Calculated properties

interstitial O near the a-SiO2/a-InGaZnO4 interface (model 2), site in a-InGaZnO4 at 5.2 Å from interface no. 2, bound to 1 O in the +2 state and to 1 Si plus 2 Zn in the -2 state by hybrid DFT (HSE06) (remark: one site in one model; a metastable level; the glass itself may hold the carrier; the defect moves or rebonds away from this site; its depth differs with its charge; this method missed its lab check) -> ε(0/-1) − E_VBM, a-InGaZnO4 1.76 eV, energy from the 0/-1 transition level up to the amorphous InGaZnO4 CBM 0.86 eV, ε(0/-1) − E_VBM, a-SiO2 2.50 eV, energy from the 0/-1 transition level up to the amorphous SiO2 CBM 4.97 eV
V_O complex with 2 N replacing 2 neighboring O, near the a-Al2O3/a-InGaZnO4 interface, 0.4 Å deep in a-Al2O3, measured from interface 2 by DFT (r2SCAN) (remark: one site in one model; a metastable level in HSE06; involves a charge at which two N have bonded as N2 or its anion; a nearby site is lower; a lower state of another sort isn't counted; includes a wider rearrangement of the stack; an unsure charge correction; the same calculation in HSE06 missed its lab check) -> ε(+5/+4) − E_VBM, a-InGaZnO4 1.40 eV
interstitial-type O defect near the boundary of non-crystalline HfO2 on non-crystalline InGaZnO4, 1.1 Å into the amorphous HfO2 from interface 2, bonded to 1 Hf + 1 O + 1 Zn at charge +2, bonded to 3 Hf at charge -2 by hybrid DFT (HSE06) (remark: one site in one model; a metastable level; its depth differs with its charge; this method missed its lab check) -> ε(+2/+1) − E_VBM, a-InGaZnO4 1.59 eV, energy from the +2/+1 transition level up to the amorphous InGaZnO4 CBM 1.03 eV, ε(+2/+1) − E_VBM, a-HfO2 1.09 eV, energy from the +2/+1 transition level up to the amorphous HfO2 CBM 4.46 eV